Computed values

## monoclinic zirconia, Nb incorporated on the Zr sublattice complexed with Y incorporated on the Zr sublattice (Nb(Zr)–Y(Zr)), charge +1, spin 1/2, about C1 symmetry, nucleus: Zr with 7 O at 2.03 to 2.34 Å, 2.17 Å from the atom with the most spin
DD-PBE0 on HSE06 geometries results
remark: the isotropic part is numerically unsure by about 3 MHz; the isotropic part lacks core polarization
isotropic ⁹¹Zr hyperfine coupling a: 10.0 MHz

## ordered Hf0.5Zr0.5O2 [Pc, No. 7], Sr incorporated on the Hf sublattice complexed with an O-site vacancy (Sr(Hf)–V(O)), polar orthorhombic phase, Hf and Zr in alternate (001) planes, charge +1, spin 1/2, on the O site with 2 Hf and 1 Zr at a mean 2.11 Å, about C1 symmetry, nucleus: Zr with 7 O at 2.07 to 2.26 Å, 2.07 Å from the atom with the most spin
DD-PBE0 on HSE06 geometries results
remark: this charge is never the stable one; the isotropic part is numerically unsure by about 3 MHz; the isotropic part lacks core polarization
isotropic ⁹¹Zr hyperfine coupling a: 6.34 MHz

## zircon-type ZrSiO4, N incorporated on the O sublattice complexed with P incorporated on the Si sublattice (N(O)–P(Si)), charge +1, spin 1/2, about Cs symmetry, nucleus: Zr with 7 O at 2.12 to 2.42 Å and 1 N at 2.33 Å, 2.33 Å from the atom with the most spin
DD-PBE0 on HSE06 geometries results
remark: the isotropic part is numerically unsure by about 3 MHz; the isotropic part lacks core polarization
isotropic ⁹¹Zr hyperfine coupling a: 8.24 MHz

## m-hafnium oxide, Ti incorporated on the Hf sublattice complexed with Zr incorporated on the Hf sublattice (Ti(Hf)–Zr(Hf)), charge -2, spin 1, about C1 symmetry, nucleus: Zr with 7 O at 1.96 to 2.31 Å, part of the defect, 3.91 Å from the atom with the most spin
r²SCAN on HSE06 geometries results
remark: hardly checked against measurements for such a metal; the isotropic part is numerically unsure by about 3 MHz; the isotropic part lacks core polarization; in a test radical the isotropic part was over 25% off the all-electron value
isotropic ⁹¹Zr hyperfine coupling a: 2.07 MHz

## cubic yttrium oxide [Ia-3, No. 206], Zr incorporated on the Y sublattice complexed with an O-site vacancy (Zr(Y)–V(O)), charge 0, spin 1/2, on the Y site with 6 O at a mean 2.28 Å, about C1 symmetry, nucleus: Zr with 5 O at 2.08 to 2.32 Å, part of the defect and with the most spin
r²SCAN on HSE06 geometries results
remark: the isotropic part is numerically unsure by about 3 MHz; the isotropic part lacks core polarization; in a test radical the isotropic part was over 25% off the all-electron value
isotropic ⁹¹Zr hyperfine coupling a: -15.9 MHz

## alpha-alumina [R-3c, No. 167], N incorporated on the O sublattice complexed with Zr incorporated on the Al sublattice (N(O)–Zr(Al)), charge -1, spin 1/2, about C1 symmetry, nucleus: Zr with 1 N at 2.06 Å and 5 O at 2.07 to 2.22 Å, part of the defect and with the most spin
PBEsol on HSE06 geometries results
remark: hardly checked against measurements for such a metal; much of the isotropic part may be the PAW potential's error; the isotropic part is numerically unsure by about 3 MHz; the orbital term is left out, and may be large; the isotropic part lacks core polarization
isotropic ⁹¹Zr hyperfine coupling a: 95.6 MHz

## diamond (carbon), substitutional Zr dopant (Zr(C)), charge -1, spin 1/2, about D2d symmetry, nucleus: Zr with 12 C at 1.93 to 2.60 Å, part of the defect and with the most spin
PBEsol on HSE06 geometries results
remark: hardly checked against measurements for such a metal; much of the isotropic part may be the PAW potential's error; the isotropic part is numerically unsure by about 3 MHz; the orbital term is left out, and may be large; the isotropic part lacks core polarization
isotropic ⁹¹Zr hyperfine coupling a: 45.6 MHz

## A-type lanthanum oxide, Si incorporated on the La sublattice complexed with Zr incorporated on the La sublattice (Si(La)–Zr(La)), charge +1, spin 1/2, about Cs symmetry, nucleus: Zr with 5 O at 2.04 to 2.45 Å and 1 Si at 3.09 Å, part of the defect and with the most spin
r²SCAN on HSE06 geometries results
remark: hardly checked against measurements for such a metal; this charge is never the stable one; much of the isotropic part may be the PAW potential's error; the isotropic part is numerically unsure by about 3 MHz; the orbital term is left out, and may be large; the isotropic part lacks core polarization; in a test radical the isotropic part was over 25% off the all-electron value
isotropic ⁹¹Zr hyperfine coupling a: -211 MHz

## aluminum nitride (AlN), B incorporated on the Al sublattice complexed with Zr incorporated on the Al sublattice (B(Al)–Zr(Al)), charge -1, spin 1, about Cs symmetry, nucleus: Zr with 5 N at 2.13 to 2.60 Å, part of the defect and with the most spin
PBEsol on HSE06 geometries results
remark: hardly checked against measurements for such a metal; sensitive to the k-mesh; much of the isotropic part may be the PAW potential's error; the isotropic part is numerically unsure by about 3 MHz; the orbital term is left out, and may be large; the isotropic part lacks core polarization
isotropic ⁹¹Zr hyperfine coupling a: -1.29 MHz